r2SCAN on r2SCAN+rVV10 geometries run on bare a-InGaZnO4, C atom (in a molecule with no bond to the surface; bonded to 3 H and Si; C-Si 1.86 Å; one of 3 alike) of intact adsorbed SiMe4, adsorbed at an areal density of 0.86/nm² (remark: one small patch, and a learned potential made the glass) finished: Bader atomic charge q(C) in the electronic ground state = -0.75 e, Bader charge of C with the core hole (hole charge included) = -1.38 e, number of electrons gained by the adsorbate on core-hole formation from Bader analysis, which overestimates the charge transfer = 0.09, range (max − min) of C 1s shifts over like atoms in the initial-state approximation = 0.14 eV